monoclinic C21H14O2S [P21] by r²SCAN+rVV10 → Bader partial charge averaged over C sites 0.05 e, Bader partial charge averaged over H sites 0.07 e, Bader partial charge averaged over O sites -1.16 e, Bader partial charge averaged over S sites 0.19 e
cubic AlMo2Ti [F-43m] by r2SCAN → Bader partial charge averaged over Ti sites 1.20 e, Bader partial charge averaged over Mo sites -0.79 e, Bader partial charge averaged over Al sites 0.38 e
monoclinic Bi2RbCsO4 [C2] by r2SCAN → energy above the convex hull 8 meV/atom, atomisation energy per atom 3.62 eV per atom, D_calc 6.29 g/cc, energy of formation including the spin-orbit interaction -1.363 eV per atom
orthorhombic Pt4RhMn3 [Cmmm] by r2SCAN → E_f -0.58 eV per atom
tetragonal TiSc4As5 [I4/m] by r2SCAN → E_f -1.46 eV per atom
LaAg(SO4)2 [P-3m1] by HSE06 → computed VBM–CBM gap 5.61 eV
orthorhombic Ni2CoFe [Cmmm] by r2SCAN → interband part of Im ε(ω) at a photon energy of 3 eV 16, interband part of Im ε(ω) at a photon energy of 5 eV 4.5
HgCr(SeO4)2 [C2/m] by r2SCAN → electron effective mass at 8° from [101] 1.8 m_0, electron effective mass at 5° from [10−1] 4.5 m_0, me* along b 4.8 m_0
hexagonal Ag5RbS3 [P-62c] by r2SCAN → me* 0.19 m_0
orthorhombic RhFe5Hf6 [Immm] by r2SCAN → net magnetic moment μ 0.00 μB per atom
monoclinic PuLiCsBr5 [C2/c] by r²SCAN+U → net magnetic moment μ 0.62 μB per atom
monoclinic C20H30F6FeP [C2/m] by r²SCAN+rVV10 shifted to the HSE06 gap → E_onset (direct absorption, α = 1/μm) 3.92 eV, computed absorption onset relative to the band gap 0.66 eV, E_onset (direct absorption, α = 10/μm) 5.49 eV, coefficient of direct absorption for 589 nm light 0.00 per μm, limiting efficiency of a 0.5-micrometre-thick solar cell based on the direct absorption spectrum 0.1 %